Calculated properties

1. W₂CdZnO₈ (P2), +0.8% uniaxial strain parallel to [100]: r²SCAN (remark: doubtful) directionally averaged hole effective mass (harmonic mean) 1.121 mₑ
2. ZrHfO₄ (P2₁/c): LDA directionally averaged hole effective mass (harmonic mean) 1.892 mₑ
3. SnHfSe₄ (P3̄m1), +1.6% isotropic strain within the (0001) plane: optB88-vdW (remark: doubtful: the gap is so narrow that the bands may be inverted) directionally averaged hole effective mass (harmonic mean) 0.460 mₑ
4. defect chalcopyrite Ga₂CdTe₄: PBEsol directionally averaged hole effective mass (harmonic mean) 0.193 mₑ
5. WInAl₅O₁₂ (P1), ε_biax = +1% in the (001) plane, all other strains zero: PBEsol directionally averaged hole effective mass (harmonic mean) 3.140 mₑ
6. InScN2 (Cm): PBE (remark: doubtful) directionally averaged hole effective mass (harmonic mean) 0.649 mₑ
7. delafossite GaCuO₂: PBEsol (remark: doubtful) directionally averaged hole effective mass (harmonic mean) 1.194 mₑ
8. ReVS₄, nanosheet, biaxial strain ε_∥ = +2%: r²SCAN directionally averaged hole effective mass (harmonic mean) 1.768 mₑ, total energy per atom referenced to zero strain 11.26 meV per atom, average in-plane stress σ_2D (+ tensile, − compressive) 3.173 N/m
9. HgCd₄Te₅ (Imm2), +1.5% uniaxial strain parallel to [100]: r²SCAN directionally averaged hole effective mass (harmonic mean) 0.179 mₑ, total energy per atom referenced to zero strain 0.883 meV per atom, uniaxial normal stress (compression negative) 0.582 GPa
10. W₂S₃Te (P3m1), -0.5% uniaxial strain parallel to [11̄00]: rev-vdW-DF2 directionally averaged hole effective mass (harmonic mean) 0.896 mₑ, total energy per atom referenced to zero strain 0.349 meV per atom, uniaxial normal stress (compression negative) -1.040 GPa
11. TiZrHf₂O₈ (P4̄2m), +2.4% isotropic strain within the (001) plane: PBEsol (remark: doubtful) directionally averaged hole effective mass (harmonic mean) 2.398 mₑ
12. zabuyelite (Li₂CO₃) (C2/c), -0.75% isotropic strain within the (100) plane: PBE+D4 (remark: doubtful) directionally averaged hole effective mass (harmonic mean) 5.893 mₑ
13. GaInCu₂O₄ (Pmma): PBE (remark: doubtful) directionally averaged hole effective mass (harmonic mean) 2.986 mₑ
14. In2ScAlN4 (I-4): r²SCAN (remark: doubtful) directionally averaged hole effective mass (harmonic mean) 3.714 mₑ
15. RbCsGe₂Cl₆ (Pm): r²SCAN (remark: doubtful) directionally averaged hole effective mass (harmonic mean) 2.164 mₑ
16. Zn₃Cd₅Te₈ (Cm): PBE+D3(BJ) directionally averaged hole effective mass (harmonic mean) 0.162 mₑ